Simulation summary

Calculations on a boron–platinum defect pair (B_Si–Pt_Si) in diamond cubic Si (charge 0, Cs but nearly C3v symmetry, local vibrational mode: the highest of 2, mainly a stretch of Si-B) with PBEsol at r2SCAN's lattice yield a harmonic wavenumber (64-site cell, one k-point) of 643 cm-1.